Simulation summary

At the PBEsol level, Ag2B2S3Se in C2, no. 5 shows a me* of 0.36 m0.
At the rSCAN level, Ti2Pt2GePb in R3m, no. 160 shows a me* of 0.99 m0.
At the HSE06 level, KZn2BO3Br2 in R32, no. 155 shows a me* of 0.43 m0.
According to r2SCAN+rVV10, Cd5S2Se2Te in Imm2, no. 44 has a me* of 0.11 m0.
According to PBEsol, Na4LiI5 in Immm, no. 71 has a me* of 0.26 m0.
According to rMS-RPBEl, Mg2MoO5 in Cmcm, no. 63 has a me* of 1.42 m0.
According to PBEsol, GaAl3PSb3 in Cm, no. 8 has a me* of 0.09 m0.
According to GLLB-SC, Pb2Se3S in Pm, no. 6 has a me* of 0.62 m0.
According to OFR2, PbCdSe2 in Pmc21 has a me* of 0.45 m0.
According to mBEEF, YInGa2N4 in P3m1, no. 156 has a me* of 0.15 m0.
According to WC, Li2ScRhO4 in P2/m, no. 10 (remark: doubtful) has a me* of 1.17 m0.
According to HSE03+SOC, SrCaHf2O6 in Imm2, no. 44 has a me* of 0.64 m0.
According to r²SCAN, double perovskite La2FeCoO6 in R-3, no. 148 has a me* of 1.04 m0.
According to GAM, NaAlS2 in P-4m2, no. 115 has a me* of 0.31 m0.
At the PBEsol level, Ti4Pt4PbSi3 in I-42m, no. 121 shows a me* of 0.60 m0.
At the r2SCAN-L level, Cs2NaAsBr5Cl in I4mm, no. 107 shows a me* of 0.48 m0.
At the PBEsol level, MgGeAsP in I2_12_12_1, no. 24 shows a me* of 0.15 m0.
According to PBEsol, CaGe4O9 in C2, no. 5 has a me* of 0.35 m0.
At the GLLB-SC level, BaSeS in Cmcm, no. 63 shows a me* of 0.93 m0.
According to SCAN+rVV10, Cs3Li3Sb2 in R-3m has a me* of 0.22 m0.
At the LDA level, PbCd4Te2Se3 in Cm, no. 8 shows a me* of 0.36 m0.
According to r²SCAN, BaPbSSe in R3m, no. 160 has a me* of 0.28 m0.
According to PBEsol, MgB2O4 in C2/c has a me* of 0.56 m0.
According to r²SCAN, Ba2SnS3 in C2/c, no. 15 has a me* of 0.69 m0.
At the SOGGA11 level, SrV2PdS8 in P-3 shows a me* of 0.73 m0.
According to r²SCAN, Sr3Ca2ZnN3Cl3 in Cm, no. 8 has a me* of 0.35 m0.
According to TASK, Mg2In3GaO8 in R-3m, no. 166 has a me* of 0.33 m0.
At the AM05 level, Cd2Zn2S3Se in Pm, no. 6 shows a me* of 0.13 m0.
According to LDA+U, Li2GaVO4 in I-4 has a me* of 0.89 m0.
At the mBEEF level, Cs2NaInI4 in P2/m, no. 10 shows a me* of 0.69 m0.
According to HISS, La4Se3S3 in Pmc2_1, no. 26 has a me* of 0.41 m0.
According to LDA, Ga2Al3P2Sb3 in R3m, no. 160 (remark: doubtful: the gap is so narrow that the bands may be inverted) has a me* of 0.16 m0.